DFT-r2SCAN gives an O atom (bonded to 2 In and 1 Ga; to 3 In and 1 Ga without the defect; 3.06 Å from the defect) at interstitial H (charge +1; as a hydroxyl; nearest metals Ga at 2.4 Å, In at 2.6 Å, Zn at 2.7 Å, Zn at 2.7 Å and Ga at 2.9 Å) in a-InGaZnO4 (cooling rate 3 K/ps) (remark: such values missed their lab check; a learned potential made the glass) a C_Q (e²qQ/h) of ¹⁷O of 5.86 MHz and an electric-field-gradient (EFG) asymmetry η of 0.56.